DFT results

formula & functional & remark & migration energy of the As–vacancy pair on Rh sites along [001] [eV] & migration energy of the As–vacancy pair on Rh sites along [1$\bar{2}$0] [eV] & E$_{m}$^[001] (As interstitial/interstitialcy) [eV] & E$_{m}$^[1$\bar{2}$0] (As interstitial/interstitialcy) [eV] \\
\hline
As grain-boundary diffusion in fcc Rh along the Σ5 (210)[001] symmetric tilt boundary & DFT (r2SCAN) & this method missed its lab check & 0.88 & 1.65 & 0.99 & 1.61 \\